{"formula": "Sc6RhP2", "sg": "P-62m, #189", "xc": "hybrid DFT (HSE06)", "density of states within about 0.2 eV of the Fermi energy [states/eV per atom]": 0.735, "G_H [GPa]": 51.60, "Young's modulus E in the Hill approximation [GPa]": 131.3, "stiffness matrix element C11 [GPa]": 162.5, "stiffness matrix element C12 [GPa]": 78.13, "stiffness matrix element C13 [GPa]": 63.57}
{"formula": "Pd4PtAg4", "sg": "I4/mmm, #139", "case": "+2% uniaxial deformation along [001]", "xc": "r2SCAN+rVV10", "density of states within about 0.2 eV of the Fermi energy [states/eV per atom]": 0.469, "elastic strain energy [meV atom⁻¹]": 1.455, "uniaxial normal stress (compression negative) [GPa]": 1.596}
{"formula": "RhSi", "sg": "P213, #198", "case": "same cell size and shape as CoSi", "xc": "DFT (r2SCAN)", "density of states within about 0.2 eV of the Fermi energy [states/eV per atom]": 0.090}
{"formula": "LaCo3Pd2", "sg": "Cmmm, #65", "case": "ε = -3% along [010], all other strain components zero", "xc": "DFT (r2SCAN)", "density of states within about 0.2 eV of the Fermi energy [states/eV per atom]": 0.814, "spin polarization near E_F [%]": -66.43, "largest local spin magnetic moment μ_spin [μB]": 1.912, "elastic strain energy [meV atom⁻¹]": 9.024, "uniaxial normal stress (compression negative) [GPa]": -6.225}
{"formula": "ZrFe4Au", "sg": "F-43m, #216", "case": "(001)-plane biaxial strain: -0.5%", "xc": "HISS", "density of states within about 0.2 eV of the Fermi energy [states/eV per atom]": 0.399, "spin polarization near E_F [%]": 17.83, "largest local spin magnetic moment μ_spin [μB]": 3.109, "elastic strain energy [meV atom⁻¹]": 0.328, "mean biaxial stress (tension positive) [GPa]": -0.947}
{"formula": "Pt2Cu3", "sg": "C2/m, #12", "xc": "DFT-LDA", "density of states within about 0.2 eV of the Fermi energy [states/eV per atom]": 0.545}
{"formula": "Rh3Zn2Sb", "sg": "P-3m1, #164", "case": "+2% uniaxial deformation along [11-20]", "xc": "DFT (PBEsol)", "density of states within about 0.2 eV of the Fermi energy [states/eV per atom]": 0.546, "elastic strain energy [meV atom⁻¹]": 3.025, "uniaxial normal stress (compression negative) [GPa]": 3.410}
{"formula": "ZrCuGa2", "sg": "P4/mmm, #123", "case": "at a pressure of 1.5 GPa", "xc": "HISS", "density of states within about 0.2 eV of the Fermi energy [states/eV per atom]": 0.234, "mean Fermi speed [10⁵ m/s]": 8.679}
{"formula": "Zr5VAu2", "sg": "P-4m2, #115", "xc": "rev-vdW-DF2", "remark": "not the ground state", "density of states within about 0.2 eV of the Fermi energy [states/eV per atom]": 0.920, "spin polarization near E_F [%]": -14.43, "largest local spin magnetic moment μ_spin [μB]": 1.002}
{"formula": "ZrRuNiZn", "sg": "F-43m, #216", "xc": "hybrid DFT (HSE06)", "density of states within about 0.2 eV of the Fermi energy [states/eV per atom]": 0.139, "G_H [GPa]": 72.18, "Young's modulus E in the Hill approximation [GPa]": 190.4, "stiffness matrix element C11 [GPa]": 253.1, "stiffness matrix element C12 [GPa]": 136.0, "stiffness matrix element C44 [GPa]": 83.03}
{"formula": "Ti3Pt4", "sg": "I4/mmm, #139", "case": "-1.6% uniaxial deformation along [100]", "xc": "DFT (r2SCAN)", "density of states within about 0.2 eV of the Fermi energy [states/eV per atom]": 0.717, "elastic strain energy [meV atom⁻¹]": 1.067, "uniaxial normal stress (compression negative) [GPa]": -1.280}
{"formula": "VRu2", "sg": "Immm", "case": "-0.8% biaxial strain in the (100) plane", "xc": "rev-vdW-DF2", "density of states within about 0.2 eV of the Fermi energy [states/eV per atom]": 1.385, "mean Fermi speed [10⁵ m/s]": 3.351}